Cu3N (space group Pm-3m) | DFT (r2SCAN) | G_VRH 41.11 GPa | VRH Young's modulus 111.5 GPa | elastic constant C11 268.2 GPa | elastic constant C12 59.87 GPa | elastic constant C44 19.48 GPa
C28H10F8Se4 (space group P21/c) | rVV10 | G_VRH 4.81 GPa | VRH Young's modulus 13.11 GPa | isotropic Poisson ratio (VRH) 0.362
tetragonal BaPbRuGe2 (space group I4mm) | SevenNet-l3i5 (machine-learned potential) | G_VRH 17.32 GPa | VRH Young's modulus 47.90 GPa | elastic constant C11 106.9 GPa | elastic constant C12 51.94 GPa | elastic constant C13 54.62 GPa | elastic constant C33 82.00 GPa
CsBiS2 (space group R3m) | DFT (r2SCAN) | G_VRH 21.22 GPa | VRH Young's modulus 54.09 GPa | elastic constant C11 66.75 GPa | elastic constant C12 25.64 GPa | elastic constant C13 24.77 GPa